SnNi2Te2 in #194, 2D slab, 3 layers by TM => mean density of states in a window of roughly ±0.2 eV centred on E_F 0.610 states/eV per atom
CuAg4La5 (101) in #123, 10.8 Å film by vdW-DF-cx => mean density of states in a window of roughly ±0.2 eV centred on E_F 1.018 states/eV per atom
RhIrLaSb2 (100) in #129, 9.1 Å film by PBEsol => mean density of states in a window of roughly ±0.2 eV centred on E_F 0.612 states/eV per atom
SnPd7P2 (110) in #69, 4.0 Å film by AM05 (remark: doubtful) => mean density of states in a window of roughly ±0.2 eV centred on E_F 0.471 states/eV per atom
MnZn2N3 in Cmc21, (100) surface, 9.4 Å film by WC (remark: not the ground state) => mean density of states in a window of roughly ±0.2 eV centred on E_F 0.229 states/eV per atom, near-E_F spin polarization -3.85 %, largest local magnetic moment (spin contribution) 1.604 μB
Ca8Sr4Ba (110) in #12, 15.5 Å film by r2SCAN+SOC => mean density of states in a window of roughly ±0.2 eV centred on E_F 1.252 states/eV per atom
PdGeBi in C2/m, (001) surface, 15.0 Å film by LDA => mean density of states in a window of roughly ±0.2 eV centred on E_F 0.430 states/eV per atom
CrP4, (001) film, about 11 Å thick, with As for the outermost P by r2SCAN (remark: doubtful) => mean density of states in a window of roughly ±0.2 eV centred on E_F 0.198 states/eV per atom, near-E_F spin polarization 26.46 %, largest local magnetic moment (spin contribution) 2.257 μB
ZrGe in Cmcm, (010) surface, 20.1 Å film by GAM => mean density of states in a window of roughly ±0.2 eV centred on E_F 0.523 states/eV per atom
Ga2Pt2ScCa (11-20) in #164, 4.4 Å film by HSE12s => mean density of states in a window of roughly ±0.2 eV centred on E_F 0.633 states/eV per atom
Sn4Cu2Ni (001) in #12, 10.3 Å film by HSE06 => mean density of states in a window of roughly ±0.2 eV centred on E_F 0.301 states/eV per atom
VMoTe4 in #8, 2D slab, 3 layers by HSE06+D3(BJ) => mean density of states in a window of roughly ±0.2 eV centred on E_F 0.323 states/eV per atom
Sn4Pt (100) in #125, 9.7 Å film by r2SCAN => mean density of states in a window of roughly ±0.2 eV centred on E_F 0.370 states/eV per atom
Fe2MoV in #123 by BLYP+SOC => mean density of states in a window of roughly ±0.2 eV centred on E_F 0.587 states/eV per atom
Np (neptunium) in #129 by WC => mean density of states in a window of roughly ±0.2 eV centred on E_F 2.124 states/eV per atom
AgPt2Mg6 (10-11) in #164, 14.4 Å film by optPBE-vdW => mean density of states in a window of roughly ±0.2 eV centred on E_F 0.413 states/eV per atom